Compound  Theory  Remark  Em of the substitutional Hf–Ru vacancy pair [eV]
Hf diffusion in bulk hcp Ru  RPBE  the same calculation in r2SCAN missed its lab check  2.16